Computed values

AlB₃Sb₄ (space group P6̄m2) was studied in PBE+D3(BJ), where its calculated density equals 5.358 g/cm³, its mean distance to the closest neighbouring atom equals 2.348 angstrom, its lattice parameter a equals 3.990 angstrom, its c equals 12.29 angstrom and its average nearest-neighbor distance at the 3-coordinate Sb site equals 2.348 angstrom.
Co2ZnAs (space group Fm-3m) was studied in r2SCAN+rVV10, where its D(E) averaged from about 0.2 eV below to about 0.2 eV above EF equals 0.384 states/eV per atom, its average band velocity magnitude at EF equals 5.159 10⁵ m/s, its spin polarization around the Fermi energy equals 1.10 % and its largest local spin magnetic moment μ_spin equals 0.895 μB.